DFT results

We ran LDA on a two-dimensional crystal of S4SnTa [P2/m] (number of layers: 1) and found that its enthalpy of formation is -0.8 eV atom⁻¹.

We ran GGA-PBE on Nb substituting for W in WMo3 [P4/mmm] (under +1.5% of biaxial strain in the (001) plane, 12.5% Nb) and found that its density of electronic states g(E) within roughly 0.4 eV on either side of the Fermi level is 0.575 states/eV per atom.

Experimentally, ZrB2 (P6/mmm) has a formation enthalpy of -322.6 kJ/mol (single crystal, 298.15 K, recommended value). We ran RPBE on AlB2-type ZrB2 [P6/mmm] (remark: doubtful: it includes the strain energy of another functional's geometry) and found that its enthalpy of formation is -1.0 eV atom⁻¹.

When the neutral Te self-interstitial in CLi2Sr2Te [Pmn2_1] (supercell size: 24 atoms, reference: pure elements) is calculated with PBE+D4 (remark: doubtful: it includes the strain energy of another functional's geometry), the E_form is -0.4 eV.